First-principles data

According to SOGGA11, Hf3NbRh12 [Im-3m] has a calculated band gap of 0.0 eV.
According to HSE06, Ga5B3N7P [P3m1] has a calculated band gap of 0.0 eV.
According to GGA-PBEsol, MAX-phase Nb2GaC has a volume of 14 Å³/atom.
According to GGA-PBEsol, GeTe3 [P4/mmm] has a volume of 29 Å³/atom.
According to PET-OMAD-S (machine-learned potential), HfZrTi2Ni4Si4 [Cm] (remark: doubtful: it relaxed to a cell whose proportions differ from the given one's by over 8%) has a volume of 14 Å³/atom.
According to HSE06, SrIn2As2 [R-3m] (on the lattice of SrAl2As2) has a calculated band gap of 1.0 eV.
According to HSE06, Ru6AgCu [C2/m] has a calculated band gap of 0.0 eV.
At the WC level, SrY2S3 [P-3m1] (P-3m1-ordered, unlike-pair fraction 17%) (remark: doubtful: it includes the strain energy of another functional's geometry) shows an energy relative to the P-3m1 order with 33% unlike pairs of 7.618 meV/atom.
At the GGA-PBEsol level, Hf3RhNi2Al3 [P-62m] shows an energy of formation of -0.7 eV/atom.
At the r²SCAN level, Ta5Pd [C2/m] shows a calculated band gap of 0.0 eV.
According to LDA, Ti3NbN2 [Imma] has a density of states within about 0.4 eV of the Fermi level of 0.525 states/eV per atom.
According to r2SCAN+D3(BJ), InSeI [P3m1] (in the InSeBr lattice) has a calculated smallest direct gap of 2.126 eV.
According to WC, MnRu4Ge3 [I4/mmm] has a net moment of 0.0 μB/atom.
According to LAK, chalcopyrite MgSiN2 has a hole mass (harmonic mean over directions) of 1.563 m_e.
According to HSE06, MoRh2Al5 [Cm] has an energy of formation of -0.6 eV/atom.
According to WC, Ti4InSnC2 [P-6m2] has a calculated band gap of 0.0 eV.
At the GGA-PBEsol level, Rh3Sn4 [R-3m] shows an energy of formation of -0.4 eV/atom.
According to mBJ, Ga2AlN2P [Imm2] (+1% biaxial strain in the (010) plane) has an onset of strong absorption (10 per μm) of 3.792 eV, a reflectance at 589 nm of 19.33 %, a refractive index at 589 nm of 2.569, an extinction coefficient at 589 nm of 0.014, a refractive index at 193 nm of 2.665 and an extinction coefficient at 193 nm of 1.675.
According to WC, Ag2CdSnTe4 [I-42m] (+2% [001] uniaxial strain) has a reflectance at 589 nm of 31.32 %, a refractive index at 589 nm of 3.287, an extinction coefficient at 589 nm of 0.876, a refractive index at 193 nm of 1.231 and an extinction coefficient at 193 nm of 1.964.
According to PET-OMat-S (machine-learned potential), Hf5Tl2N3 [R-3m] has a bulk modulus of 151 GPa.
At the r²SCAN level, Ba4Zn3Al [Pmm2] shows an energy of formation of -0.2 eV/atom.
At the HSE06 level, Sr2FeCuO4 [C2/m] (pressure: 4.5 GPa) shows a net moment of 0.0 μB/atom.
At the MEAM (force field) level, hexagonal close-packed Ni (-1% (10-10) biaxial strain) shows an energy relative to the unstrained cell of 2.539 meV/atom and a mean in-plane stress, positive in tension of -3.781 GPa.
According to rev-vdW-DF2, PdSBr [C2/m] (+1.5% (001) biaxial strain) has an energy relative to the unstrained cell of 2.120 meV/atom and a mean in-plane stress, positive in tension of 1.041 GPa.